Simulation summary

1. Cs₂S₃ (space group Cmc2₁, No. 36): r²SCAN conduction-band effective mass 0.69 m₀
2. hexagonal perovskite Cl₃NiRb, -2.25% biaxial strain in the (0001) plane: PBE (remark: doubtful) conduction-band effective mass 4.01 m₀